Computed values

Task: estimate the r²SCAN result for ordered Mg₇In₀.₅Ga₀.₅ (space group P4/mmm).
Answer: interband imaginary permittivity ε″ at 3 eV 3.6 and interband imaginary permittivity ε″ at 5 eV 0.73

Task: estimate the r²SCAN result for Sc2Pt4GaGe (space group Amm2).
Answer: interband imaginary permittivity ε″ at 3 eV 14 and interband imaginary permittivity ε″ at 5 eV 10

Task: estimate the r²SCAN result for CaHf₂N₄Sc (space group Imma).
Answer: interband imaginary permittivity ε″ at 3 eV 2.5 and interband imaginary permittivity ε″ at 5 eV 4.6

Q: What does r²SCAN give for iron (Fe) (space group Fd-3m)?
A: The interband imaginary permittivity ε″ at 3 eV is 16 and the interband imaginary permittivity ε″ at 5 eV is 5.4.

Q: What does r²SCAN give for G-phase Ge₇Ni₁₆Ti₆?
A: The interband imaginary permittivity ε″ at 0.5 eV is 108, the interband imaginary permittivity ε″ at 0.75 eV is 68, the interband imaginary permittivity ε″ at 1 eV is 34, the interband imaginary permittivity ε″ at 1.25 eV is 28, the interband imaginary permittivity ε″ at 1.5 eV is 29 and the interband imaginary permittivity ε″ at 2 eV is 22.

Q: What does r²SCAN give for ScAgAu2Al2 (space group P-3m1)?
A: The interband imaginary permittivity ε″ at 0.5 eV is 51, the interband imaginary permittivity ε″ at 0.75 eV is 65, the interband imaginary permittivity ε″ at 1 eV is 34, the interband imaginary permittivity ε″ at 1.25 eV is 22, the interband imaginary permittivity ε″ at 1.5 eV is 20 and the interband imaginary permittivity ε″ at 2 eV is 16.

Q: What does r²SCAN give for Ag₅Au₃ (space group I-4m2)?
A: The interband imaginary permittivity ε″ at 0.5 eV is 75, the interband imaginary permittivity ε″ at 0.75 eV is 31, the interband imaginary permittivity ε″ at 1 eV is 11, the interband imaginary permittivity ε″ at 1.25 eV is 5.0, the interband imaginary permittivity ε″ at 1.5 eV is 2.8 and the interband imaginary permittivity ε″ at 2 eV is 1.2.

Q: What does r²SCAN give for Au₄CaSi (space group Cmcm)?
A: The interband imaginary permittivity ε″ at 0.5 eV is 85, the interband imaginary permittivity ε″ at 0.75 eV is 71, the interband imaginary permittivity ε″ at 1 eV is 49, the interband imaginary permittivity ε″ at 1.25 eV is 35, the interband imaginary permittivity ε″ at 1.5 eV is 26 and the interband imaginary permittivity ε″ at 2 eV is 14.

Task: estimate the r2SCAN+rVV10 result for AsBa₂Pd₂ (space group C2/m).
Answer: interband imaginary permittivity ε″ at 0.5 eV 27, interband imaginary permittivity ε″ at 0.75 eV 16, interband imaginary permittivity ε″ at 1 eV 16, interband imaginary permittivity ε″ at 1.25 eV 12, interband imaginary permittivity ε″ at 1.5 eV 11 and interband imaginary permittivity ε″ at 2 eV 9.8

Q: What does r²SCAN give for In₃Pt₄SiY₂ (space group P-4m2)?
A: The interband imaginary permittivity ε″ at 3 eV is 11 and the interband imaginary permittivity ε″ at 5 eV is 7.2.

Task: estimate the r²SCAN result for CeMgNi₄ (space group F-43m).
Answer: interband imaginary permittivity ε″ at 0.5 eV 94, interband imaginary permittivity ε″ at 0.75 eV 55, interband imaginary permittivity ε″ at 1 eV 49, interband imaginary permittivity ε″ at 1.25 eV 43, interband imaginary permittivity ε″ at 1.5 eV 42 and interband imaginary permittivity ε″ at 2 eV 26

Q: What does r²SCAN give for Ga₂ScSr (space group P4/mmm)?
A: The interband imaginary permittivity ε″ at 0.5 eV is 31, the interband imaginary permittivity ε″ at 0.75 eV is 15, the interband imaginary permittivity ε″ at 1 eV is 14, the interband imaginary permittivity ε″ at 1.25 eV is 19, the interband imaginary permittivity ε″ at 1.5 eV is 26 and the interband imaginary permittivity ε″ at 2 eV is 21.

Q: What does r²SCAN give for ZrMoAl (space group Amm2)?
A: The interband imaginary permittivity ε″ at 3 eV is 17 and the interband imaginary permittivity ε″ at 5 eV is 8.8.

Task: estimate the r²SCAN result for Ca2Pd5Si3 (space group Ibam).
Answer: interband imaginary permittivity ε″ at 3 eV 5.9 and interband imaginary permittivity ε″ at 5 eV 5.5

Q: What does r2SCAN+rVV10 give for BaLa₅Se₆ (space group C2/m)?
A: The interband imaginary permittivity ε″ at 0.5 eV is 9.8, the interband imaginary permittivity ε″ at 0.75 eV is 3.5, the interband imaginary permittivity ε″ at 1 eV is 2.1, the interband imaginary permittivity ε″ at 1.25 eV is 1.5, the interband imaginary permittivity ε″ at 1.5 eV is 1.8 and the interband imaginary permittivity ε″ at 2 eV is 3.2.

Q: What does r²SCAN give for In₃Ni₂Sr₃ (space group C2/m)?
A: The interband imaginary permittivity ε″ at 0.5 eV is 74, the interband imaginary permittivity ε″ at 0.75 eV is 42, the interband imaginary permittivity ε″ at 1 eV is 26, the interband imaginary permittivity ε″ at 1.25 eV is 20, the interband imaginary permittivity ε″ at 1.5 eV is 16 and the interband imaginary permittivity ε″ at 2 eV is 12.

Task: estimate the r²SCAN result for Ca₂Ir₃RhSn₄ (space group P-4m2).
Answer: interband imaginary permittivity ε″ at 0.5 eV 69, interband imaginary permittivity ε″ at 0.75 eV 59, interband imaginary permittivity ε″ at 1 eV 33, interband imaginary permittivity ε″ at 1.25 eV 33, interband imaginary permittivity ε″ at 1.5 eV 25 and interband imaginary permittivity ε″ at 2 eV 15

Q: What does r²SCAN give for Mo₃N₂ (space group R-3c)?
A: The interband imaginary permittivity ε″ at 0.5 eV is 77, the interband imaginary permittivity ε″ at 0.75 eV is 69, the interband imaginary permittivity ε″ at 1 eV is 52, the interband imaginary permittivity ε″ at 1.25 eV is 36, the interband imaginary permittivity ε″ at 1.5 eV is 30 and the interband imaginary permittivity ε″ at 2 eV is 26.

Task: estimate the r²SCAN result for GaMnZn₂ (space group P4/mmm).
Answer: interband imaginary permittivity ε″ at 3 eV 11 and interband imaginary permittivity ε″ at 5 eV 11

Q: What does r²SCAN give for ordered Ta₀.₅Nb₀.₅Ge₂ (space group C2/m)?
A: The interband imaginary permittivity ε″ at 0.5 eV is 12, the interband imaginary permittivity ε″ at 0.75 eV is 17, the interband imaginary permittivity ε″ at 1 eV is 21, the interband imaginary permittivity ε″ at 1.25 eV is 30, the interband imaginary permittivity ε″ at 1.5 eV is 34 and the interband imaginary permittivity ε″ at 2 eV is 23.

Q: What does r²SCAN give for LaNbRu₂ (space group P4/mmm)?
A: The interband imaginary permittivity ε″ at 3 eV is 25 and the interband imaginary permittivity ε″ at 5 eV is 12.

Task: estimate the r²SCAN result for In₂SnY (space group I-4m2).
Answer: interband imaginary permittivity ε″ at 3 eV 14 and interband imaginary permittivity ε″ at 5 eV 5.2

Task: estimate the r²SCAN result for AlAu₅Ga (space group Imma).
Answer: interband imaginary permittivity ε″ at 3 eV 6.8 and interband imaginary permittivity ε″ at 5 eV 4.5

Task: estimate the r²SCAN result for As₂Pd₄Sr (space group Cmmm).
Answer: interband imaginary permittivity ε″ at 3 eV 11 and interband imaginary permittivity ε″ at 5 eV 4.8

Task: estimate the r2SCAN+rVV10 result for Ag₂CuSe₄Te (space group I-4).
Answer: interband imaginary permittivity ε″ at 3 eV 6.9 and interband imaginary permittivity ε″ at 5 eV 5.5

Task: estimate the r²SCAN result for CrNi9Zn2 (space group P4/mmm).
Answer: interband imaginary permittivity ε″ at 0.5 eV 88, interband imaginary permittivity ε″ at 0.75 eV 81, interband imaginary permittivity ε″ at 1 eV 68, interband imaginary permittivity ε″ at 1.25 eV 56, interband imaginary permittivity ε″ at 1.5 eV 50 and interband imaginary permittivity ε″ at 2 eV 25

Task: estimate the r²SCAN result for BiPtSe (space group P3m1).
Answer: interband imaginary permittivity ε″ at 0.5 eV 32, interband imaginary permittivity ε″ at 0.75 eV 28, interband imaginary permittivity ε″ at 1 eV 22, interband imaginary permittivity ε″ at 1.25 eV 20, interband imaginary permittivity ε″ at 1.5 eV 25 and interband imaginary permittivity ε″ at 2 eV 18

Task: estimate the r2SCAN+rVV10 result for Bi₂TeY₃ (space group P-3m1).
Answer: interband imaginary permittivity ε″ at 0.5 eV 3.1, interband imaginary permittivity ε″ at 0.75 eV 0.92, interband imaginary permittivity ε″ at 1 eV 1.8, interband imaginary permittivity ε″ at 1.25 eV 4.0, interband imaginary permittivity ε″ at 1.5 eV 4.7 and interband imaginary permittivity ε″ at 2 eV 8.7

Task: estimate the r²SCAN result for NbRh₅Zn₂ (space group I4/mmm).
Answer: interband imaginary permittivity ε″ at 0.5 eV 76, interband imaginary permittivity ε″ at 0.75 eV 67, interband imaginary permittivity ε″ at 1 eV 54, interband imaginary permittivity ε″ at 1.25 eV 45, interband imaginary permittivity ε″ at 1.5 eV 38 and interband imaginary permittivity ε″ at 2 eV 39

Task: estimate the r²SCAN result for Ge₇Ti₄Zn (space group I-4m2).
Answer: interband imaginary permittivity ε″ at 0.5 eV 47, interband imaginary permittivity ε″ at 0.75 eV 32, interband imaginary permittivity ε″ at 1 eV 36, interband imaginary permittivity ε″ at 1.25 eV 33, interband imaginary permittivity ε″ at 1.5 eV 29 and interband imaginary permittivity ε″ at 2 eV 27

Task: estimate the r²SCAN result for ordered Hf₁.₅Zr₀.₅N (space group C2/m).
Answer: interband imaginary permittivity ε″ at 0.5 eV 18, interband imaginary permittivity ε″ at 0.75 eV 19, interband imaginary permittivity ε″ at 1 eV 21, interband imaginary permittivity ε″ at 1.25 eV 20, interband imaginary permittivity ε″ at 1.5 eV 13 and interband imaginary permittivity ε″ at 2 eV 15

Task: estimate the r²SCAN result for Al₂Pt₉Zn (space group P4/mmm).
Answer: interband imaginary permittivity ε″ at 0.5 eV 23, interband imaginary permittivity ε″ at 0.75 eV 25, interband imaginary permittivity ε″ at 1 eV 28, interband imaginary permittivity ε″ at 1.25 eV 26, interband imaginary permittivity ε″ at 1.5 eV 23 and interband imaginary permittivity ε″ at 2 eV 32